DFT results

With r2SCAN, we obtain for a vacancy of B in cubic BAs (space group F-43m) (charge -3) (remark: such values missed their lab check, which had only other elements) an initial-state B 1s BE shift vs. the perfect crystal (avg. of 12 atoms, 3.4 Å from defect center) of -1.29 eV.
Calculations on the (O_N + Vac_B) complex in c-BN (net charge -2 e) with r2SCAN (remark: such values missed their lab check, which had only other elements) yield an initial-state B 1s BE shift vs. the perfect crystal (avg. of 3 atoms, 1.9 Å from defect center) of -0.43 eV, an initial-state B 1s BE shift vs. the perfect crystal (avg. of 4 atoms, 2.7 Å from defect center) of -1.73 eV and an initial-state B 1s BE shift vs. the perfect crystal (avg. of 3 atoms, 3.2 Å from defect center) of -1.80 eV.